Calculated properties

Calculations on Ca on Al's site next to Sc on Al's site in wurtzite AlN [P63mc] (charge -1, atom: Sc with 5 N at 2.00 to 2.89 Å, part of the defect) with r2SCAN ΔSCF (remark: such values missed their lab check, which had only other elements) yield a Sc 2p core-level shift with respect to Sc_Al in the 0 charge state of -0.76 eV, a Sc 2p BE shift due to initial-state effects, relative to the Sc-on-Al defect at q = 0 of -0.74 eV and a core-hole screening contribution to the Sc 2p binding-energy shift with respect to substitutional Sc_Al with charge 0 of -0.02 eV.

Calculations on substitutional Sc on the Zr site paired with a H interstitial in monoclinic ZrO2 [P2_1/c] (charge 0, atom: Sc with 7 O at 2.10 to 2.21 Å and 1 H at 2.24 Å, part of the defect) with r2SCAN ΔSCF (remark: such values missed their lab check, which had only other elements) yield a Sc 2p core-level shift with respect to Sc_Zr in the -1 charge state of 0.27 eV, a Sc 2p BE shift due to initial-state effects, relative to the Sc-on-Zr defect at q = -1 of 0.29 eV and a core-hole screening contribution to the Sc 2p binding-energy shift with respect to substitutional Sc_Zr with charge -1 of -0.02 eV.

With PBEsol ΔSCF on r2SCAN geometries, we obtain for a H interstitial paired with a H interstitial in bixbyite Sc2O3 (charge 0, atom: Sc with 6 O at 2.10 to 2.18 Å and 2 H at 2.22 to 2.28 Å, 2.2 Å from the defect) (remark: such values missed their lab check, which had only other elements) a Sc 2p BE shift referenced to the same crystallographic site in the pristine host of 0.14 eV and a Sc 2p core-level binding energy shift relative to the average over Sc sites in the perfect crystal of 0.21 eV.

With r2SCAN ΔSCF, we obtain for substitutional Sc on the Ga site paired with a F interstitial in GaN (charge -1, atom: Sc with 1 F at 1.97 Å and 4 N at 2.09 to 2.15 Å, part of the defect) (remark: such values missed their lab check, which had only other elements) a Sc 2p core-level shift with respect to Sc_Ga in the 0 charge state of -0.31 eV, a Sc 2p BE shift due to initial-state effects, relative to the Sc-on-Ga defect at q = 0 of -0.33 eV and a core-hole screening contribution to the Sc 2p binding-energy shift with respect to substitutional Sc_Ga with charge 0 of 0.02 eV.